Computed values

compound; case; functional; remark; result
H/Si(110) (H-capped everywhere but the reacting site); "band of the Ge-Si stretch of SiH2 bonded to Cl and Ge (mixed with the motion of the slab's own bonds; one mode per cell) at the reacting site after the step SiH2Cl2(g) → SiH2Cl* + Cl* (at two bonded surface atoms (bare Ge and bare Ge)), 1.3 nm² cell"; rev-vdW-DF2; "not checked against measurements; the product may have lower forms; less sure, as it couples to atoms that were held"; IR intensity per cell with the field normal to the surface 0.0 km/mol
(10-10) face of AlN whose topmost Al atoms each carry one NH2 and whose topmost N atoms each carry one H; "band of the rock of CH3 bonded to C (mixed with the rock of CH2 bonded to C and N; the 3rd highest in wavenumber of 3 such; 2 modes per cell) at the reacting site after the step N-H* + Hf(NEtMe)4 → N-Hf(NEtMe)3* + HNEtMe, 0.9 nm² cell"; rev-vdW-DF2; "not checked against measurements; the product may have lower forms"; IR intensity per cell with the field normal to the surface 8.0 km/mol
Ge(100)-(2×1), with one OH and one H on each dimer, and every OH on the same side of the row; "band of the antisymmetric Hf-N stretch of N bonded to two C and Hf (mixed with the rock of CH3 bonded to N; one mode per cell) at the reacting site after the step O-H* + Hf(NMe2)4 → O-Hf(NMe2)3* + HNMe2, 1.3 nm² cell"; rev-vdW-DF2; "not checked against measurements; the product may have lower forms"; IR intensity per cell with the field normal to the surface 1.4 km/mol
OH-terminated α-cristobalite SiO2(101) with 4.9 single Si-OH groups per nm²; band of the O-H stretch of weakly hydrogen-bonded OH bonded to Si (2 modes per cell) at the reacting site after the step O-H* + Si(nPr)Cl3 → O-Si(nPr)Cl2* + HCl, 1.6 nm² cell; DFT (PBEsol); "not checked against measurements; the product may have lower forms"; IR intensity per cell with the field normal to the surface 220 km/mol
clean Si0.5Ge0.5(001)-2×1; band of the scissor of AsH2 bonded to Si (one mode per cell) at the reacting site after the step AsH3(g) → AsH2* + H* (at the two atoms of one dimer (bare Si and bare Si)), 2.5 nm² cell; DFT (PBEsol); "not checked against measurements; the product may have lower forms; rough, from few k-points"; infrared band strength per cell, summed over the two in-plane axes 33 km/mol
β-Si3N4(0001) with 6.0 NH2 and 6.0 NH per nm²; "band of the bend of NH bonded to two Si (the highest in wavenumber of 4 such; one mode per cell) at the reacting site after the step N-HfCl3* + NH3 → N-HfCl2(NH2)* + HCl (earlier: HfCl4 binds at N-H and loses Cl as HCl), 1.5 nm² cell"; rev-vdW-DF2; "not checked against measurements; the product may have lower forms"; IR intensity per cell with the field normal to the surface 0.0 km/mol
hydroxylated α-Al2O3(0001) with a bridging OH density of 15.3 nm⁻²; "band of the bend of OH bonded to two Al and Hf (mixed with the bend of OH bonded to two Al; the highest in wavenumber of 3 such; one mode per cell) at the reacting site after the step O-H* + O-HfCl3* → (O)2HfCl2* + HCl (earlier: HfCl4 binds at O-H and loses Cl as HCl), 1.4 nm² cell"; rev-vdW-DF2; "not checked against measurements; the product may have lower forms"; IR intensity per cell with the field normal to the surface 150 km/mol
diamond C(111):H surface (one H per top-layer C); band of the antisymmetric Hf-Cl stretch of Cl bonded to Hf (2 modes per cell) at the reacting site after the step C-H* + HfCl4 → C-HfCl3* + HCl, 0.9 nm² cell; r2SCAN+rVV10; "not checked against measurements; the product may have lower forms"; IR intensity per cell with the field normal to the surface 0.0 km/mol
hydroxylated monoclinic HfO2(-111) with terminal and bridging OH densities of 2.3 and 2.3 nm⁻² respectively; band of the antisymmetric deformation of CH3 bonded to C (2 modes per cell) at the reacting site after the step O-H* + ZnEt2 → O-ZnEt* + C2H6, 1.3 nm² cell; r2SCAN+rVV10; "not checked against measurements; the product may have lower forms"; IR intensity per cell with the field normal to the surface 1.1 km/mol
GaN(0001) with NH3 on one quarter of the topmost Ga atoms and NH2 on all the others; "band of the torsion of NH2 bonded to Ga (mixed with the Ga-N stretch of NH2 bonded to Ga; the 2nd highest in wavenumber of 4 such; 2 modes per cell), 1.0 nm² cell"; DFT (PBEsol); "not checked against measurements; the slab has an unscreened polarization field; rough, from few k-points"; infrared band strength per cell, summed over the two in-plane axes 67 km/mol
TiN(111), with a full layer of O in the places of the next N; band of the antisymmetric Ti-O stretch of O bonded to three Ti (22 modes per cell), 0.9 nm² cell; rev-vdW-DF2; "not checked against measurements; an idealized termination; less sure, as it couples to atoms that were held"; IR intensity per cell with the field normal to the surface 0.0 km/mol